Simulation summary

crystal & case & theory & remark & stable charge with the Fermi level at the VBM of monolayer WS2 [e] & stable charge with the Fermi level at the CBM of monolayer WS2 [e] \\
\hline
S vacancy in the near-interface region of amorphous HfO2 on a single WS2 layer & z = 1.5 Å into the ML WS2 from interface 1, site with 3 W nearest neighbours & TASK & one site in one model; shallow levels aren't counted & 0.00 & -1 \\